When Ga3Ir2Ti3 (P-62m) (cell parameters taken from Ti3Co2Ga3) is calculated with HSE06 hybrid DFT, the electronic density of states near the Fermi level (within about 0.2 eV) is 0.165 states/eV per atom.